Simulation summary

| Compound | Symmetry | Theory | Remark | Enthalpy of formation [eV atom⁻¹] |
|---|---|---|---|---|
| orthorhombic Sn5Ag | #65 | PBEsol | doubtful: it relaxed to a cell whose proportions differ from the given one's by over 8% | 0.0 |